Calculations on Bi$_2$ICl in No. 8 with r2SCAN yield a highest pure quadrupole resonance frequency of bismuth-209 of 296.1 MHz. With r2SCAN+rVV10, we obtain for LaBi$_2$O$_4$Cl in No. 123 a highest pure quadrupole resonance frequency of bismuth-209 of 35.22 MHz. Calculations on K$_2$AuBi in No. 63 with r2SCAN+rVV10 yield a highest pure quadrupole resonance frequency of bismuth-209 of 62.8 MHz. Calculations on BiHF$_6$ in No. 2 with r2SCAN+rVV10 yield a highest pure quadrupole resonance frequency of bismuth-209 of 124.8 MHz. Calculations on Cs$_5$AuBi$_2$ in No. 166 with r2SCAN+rVV10 yield a highest pure quadrupole resonance frequency of bismuth-209 of 52.9 MHz. With r2SCAN+rVV10, we obtain for BiSiF6 in R32 a highest pure quadrupole resonance frequency of bismuth-209 of 409.1 MHz.